Na$_{4}$Br$_{3}$F (Pm-3m) by r²SCAN (remark: doubtful: the cell and its end members may not have kept one structure) => energy of mixing ΔE$_{mix}$ (reference states: NaF and NaBr, both in space group Fm-3m) 138.5 meV atom⁻¹